First-principles data

According to PBE0-D3(BJ)//ωB97X-D3(BJ), gaseous MoCl5(SMe2)⁺ (singlet, cation of: pentachloro(dimethyl sulfide)molybdenum) (remark: a ground state's spin is unsure) has a singlet–triplet electronic energy gap (ET − ES) of 0.20 eV.

At the r2SCAN+rVV10 level, HCl/GaN(101̄0) (3.0 molecules nm⁻² adsorbed on the clean surface) (0.99 nm² cell) shows a HOMO level of the slab's upper half relative to vacuum of -7.00 eV and a conduction band minimum of the slab's upper half relative to vacuum of -4.08 eV.